Calculated properties

We ran r²SCAN on C_Si at the Sc3Si5(11-20)/Si(001) interface (1.12×10¹⁴ per cm²) (remark: another sort of site lies lower; an idealized interface; this method failed its lab check) and found that its site energy w.r.t. the main interface site (substitutional, bulk-like Si) is 0.51 eV, its energy at the substitutional site in the seventh Si atomic layer relative to the main interface site is 0.41 eV, its site energy when replacing a host atom in the third silicon atomic layer, with the main interface site taken as zero is 0.00 eV, its dopant energy on the Si lattice site in the second Si atomic layer from the interface, relative to the primary interface site is 0.04 eV, its energy difference ΔE for Si-site substitution in the first Si atomic layer, measured from the main interface site is 0.43 eV and its energy with respect to the main interfacial site when replacing silicon in the first atomic layer of Sc3Si5 is 0.21 eV. When Cd in place of Ga or In at the interface of In0.25Ga0.75As on GaAs(001) (1.56×10¹⁴ per cm²) is calculated with r²SCAN, the dopant energy on the Ga sublattice deep inside In0.25Ga0.75As, relative to the primary interface site is -0.06 eV. When B_Si at the SiO2/Si(001) interface, interface model with a dimer (1.69×10¹⁴ per cm²) is calculated with r²SCAN (remark: energies inside the insulator are largely the cost of charging the slab; an idealized interface; this method failed its lab check), the site energy w.r.t. the main interface site (substitutional, bulk-like Si) is 0.21 eV, the energy at the substitutional site in the sixth Si atomic layer relative to the main interface site is 0.22 eV, the site energy when replacing a host atom in the third silicon atomic layer, with the main interface site taken as zero is 0.29 eV, the dopant energy on the Si lattice site in the second Si atomic layer from the interface, relative to the primary interface site is 0.00 eV, the energy difference ΔE for Si-site substitution in the first Si atomic layer, measured from the main interface site is 0.59 eV and the dopant energy on the Si sublattice deep inside SiO2, relative to the primary interface site is 2.96 eV. When Zr in place of Ni at the interface of NiSi(100) on Si(111) (1.3×10¹⁴ per cm²) is calculated with r²SCAN (remark: another sort of site lies lower; the contact is strongly strained; an idealized interface; this method failed its lab check), the ΔE (main interface site → interstitial site in Si interior) is 2.39 eV, the energy with respect to the main interfacial site when replacing nickel in the first atomic layer of NiSi is 0.49 eV, the ΔE (substituting for Si in NiSi atomic layer 2, relative to the main interface site) is -0.55 eV, the relative energy for Ni-site substitution in the fourth NiSi atomic layer (main interface site = 0) is 0.00 eV, the dopant energy on the Ni sublattice deep inside NiSi, relative to the primary interface site is 1.24 eV and the dopant energy on the Si sublattice deep inside NiSi, relative to the primary interface site is 0.82 eV. We ran r²SCAN on interstitial Li at the Si0.5Ge0.5/Si(111) interface (1.95×10¹⁴ per cm²) (remark: the alloy is an ordered stand-in) and found that its ΔE (main interface site → interstitial site in Si interior) is 0.03 eV, its E(interstitial at interface) − E(main interface site) is 0.00 eV and its interstitial energy in the Si0.5Ge0.5 interior with respect to the main interface site is -0.01 eV. We ran r²SCAN on P in place of Ge or Si at the interface of Ge on Si0.25Ge0.75(001) (1.59×10¹⁴ per cm²) (remark: the alloy is an ordered stand-in) and found that its dopant energy on the Ge sublattice deep inside Si0.25Ge0.75, relative to the primary interface site is 0.01 eV, its dopant energy on the Si sublattice deep inside Si0.25Ge0.75, relative to the primary interface site is 0.07 eV, its relative energy (Ge-site substitution in the 6th Si0.25Ge0.75 atomic layer vs. main interfacial site) is -0.01 eV, its relative energy ΔE at the substitutional Ge site in the third atomic layer of Si0.25Ge0.75 (main interface site taken as zero) is 0.00 eV, its ΔE (substituting for Si in Si0.25Ge0.75 atomic layer 2, relative to the main interface site) is 0.06 eV and its ΔE (substituting for Ge in Si0.25Ge0.75 atomic layer 2, relative to the main interface site) is 0.01 eV. When substitutional Ti at the SiO2/Si(001) interface, Si site, abrupt interface model (1.69×10¹⁴ per cm²) is calculated with r²SCAN (remark: another sort of site lies lower; energies inside the oxide are probably several eV too high; an idealized interface; this method failed its lab check), the ΔE (main interface site → interstitial site in Si interior) is 2.15 eV, the site energy w.r.t. the main interface site (substitutional, bulk-like Si) is 2.79 eV, the energy at the substitutional site in the sixth Si atomic layer relative to the main interface site is 2.77 eV, the site energy when replacing a host atom in the third silicon atomic layer, with the main interface site taken as zero is 2.79 eV, the energy difference ΔE for Si-site substitution in the first Si atomic layer, measured from the main interface site is 0.34 eV and the site preference energy for Si substitution in the interface, measured from the main interface site is 0.00 eV. When substitutional B on the Ge site at the GeO2/Ge(111) interface (1.79×10¹⁴ per cm²) is calculated with r²SCAN (remark: energies inside the insulator are largely the cost of charging the slab; an idealized interface; this method failed its lab check), the site energy w.r.t. the main interface site (substitutional, bulk-like Ge) is 1.86 eV, the energy at the substitutional site in the sixth Ge atomic layer relative to the main interface site is 1.80 eV, the site energy when replacing a host atom in the third germanium atomic layer, with the main interface site taken as zero is 1.68 eV, the energy difference ΔE for Ge-site substitution in the first Ge atomic layer, measured from the main interface site is 1.12 eV, the site preference energy for Ge substitution in the interface, measured from the main interface site is 0.00 eV and the dopant energy on the Ge sublattice deep inside GeO2, relative to the primary interface site is 0.97 eV. We ran HSE on Sn_Ge or Sn_Si at the Ge/Si(001) interface (1.69×10¹⁴ per cm²) and found that its site energy w.r.t. the main interface site (substitutional, bulk-like Si) is 0.04 eV, its energy difference ΔE for Si-site substitution in the first Si atomic layer, measured from the main interface site is 0.01 eV, its dopant energy on the Ge lattice site in the second Ge atomic layer from the interface, relative to the primary interface site is 0.00 eV and its site energy w.r.t. the main interface site (substitutional, bulk-like Ge) is 0.00 eV. When Sn in place of Ge at the interface of GeO2 on Ge(001) (1.55×10¹⁴ per cm²) is calculated with HSE (remark: energies inside the oxide are probably several eV too high; an idealized interface; this method failed its lab check), the site energy w.r.t. the main interface site (substitutional, bulk-like Ge) is 0.07 eV, the site energy when replacing a host atom in the third germanium atomic layer, with the main interface site taken as zero is 0.00 eV, the dopant energy on the Ge lattice site in the second Ge atomic layer from the interface, relative to the primary interface site is 0.12 eV and the dopant energy on the Ge sublattice deep inside GeO2, relative to the primary interface site is 0.76 eV. We ran HSE on SiO2 layer on 4H-SiC(0001) with Si replaced by B at the interface (1.74×10¹⁴ per cm²) (remark: energies inside the insulator are largely the cost of charging the slab; an idealized interface; this method failed its lab check) and found that its E(X_Si, interior of 4H-SiC) − E(X, main interface site) is 0.53 eV and its ΔE for Si-site substitution in atomic layer 1 of 4H-SiC, referenced to the main interface site is 0.00 eV. When C in place of Si at the interface of HfSi2(010) on Si(001) (1.69×10¹⁴ per cm²) is calculated with r²SCAN (remark: another sort of site lies lower; the contact is strongly strained; a lone dopant may differ; an idealized interface; this method failed its lab check), the site energy w.r.t. the main interface site (substitutional, bulk-like Si) is 0.37 eV, the energy at the substitutional site in the seventh Si atomic layer relative to the main interface site is 0.34 eV, the site energy when replacing a host atom in the third silicon atomic layer, with the main interface site taken as zero is 0.29 eV, the dopant energy on the Si lattice site in the second Si atomic layer from the interface, relative to the primary interface site is 0.32 eV, the energy difference ΔE for Si-site substitution in the first Si atomic layer, measured from the main interface site is 0.00 eV and the E(interstitial at interface) − E(main interface site) is -0.14 eV. When Ga_Si at the Y3Si5(0001)/Si(111) interface (1.3×10¹⁴ per cm²) is calculated with r²SCAN (remark: a nearly equal site gives another shift; an idealized interface; this method failed its lab check), the site energy w.r.t. the main interface site (substitutional, bulk-like Si) is 0.82 eV, the energy at the substitutional site in the sixth Si atomic layer relative to the main interface site is 0.65 eV, the site energy when replacing a host atom in the third silicon atomic layer, with the main interface site taken as zero is 0.36 eV, the dopant energy on the Si lattice site in the second Si atomic layer from the interface, relative to the primary interface site is 0.00 eV, the energy difference ΔE for Si-site substitution in the first Si atomic layer, measured from the main interface site is 0.17 eV and the E(interstitial at interface) − E(main interface site) is 0.30 eV. We ran r²SCAN on CoSi2(110)/Si(110) interface with Ga substituted for Si (1.59×10¹⁴ per cm²) (remark: the contact is strongly strained; an idealized interface; this method failed its lab check) and found that its site energy w.r.t. the main interface site (substitutional, bulk-like Si) is 0.68 eV, its energy on the substitutional site in the fifth atomic layer of Si relative to the main interface site is 0.57 eV, its site energy when replacing a host atom in the third silicon atomic layer, with the main interface site taken as zero is 0.39 eV, its dopant energy on the Si lattice site in the second Si atomic layer from the interface, relative to the primary interface site is 0.19 eV, its energy difference ΔE for Si-site substitution in the first Si atomic layer, measured from the main interface site is 0.00 eV and its dopant energy on the Si sublattice deep inside CoSi2, relative to the primary interface site is 0.61 eV. When indium replacing germanium or silicon at the interface of PtSi(110) on Si0.5Ge0.5(111) (1.25×10¹⁴ per cm²) is calculated with HSE (remark: an idealized interface; the same calculation in r2SCAN failed its lab check), the dopant energy on the Si sublattice deep inside Si0.5Ge0.5, relative to the primary interface site is 1.25 eV, the relative energy ΔE at the substitutional Si site in the third atomic layer of Si0.5Ge0.5 (main interface site taken as zero) is 0.96 eV, the E(interstitial at interface) − E(main interface site) is -0.22 eV, the relative energy ΔE at the substitutional Si site in the third atomic layer of PtSi (main interface site taken as zero) is -0.05 eV and the dopant energy on the Si sublattice deep inside PtSi, relative to the primary interface site is 0.24 eV. When Na as an interstitial at the interface of Si0.5Ge0.5 on Ge(001) (1.55×10¹⁴ per cm²) is calculated with HSE (remark: the alloy is an ordered stand-in), the ΔE (main interface site → interstitial site in Ge interior) is 0.06 eV, the E(interstitial at interface) − E(main interface site) is 0.00 eV and the interstitial energy in the Si0.5Ge0.5 interior with respect to the main interface site is 0.02 eV.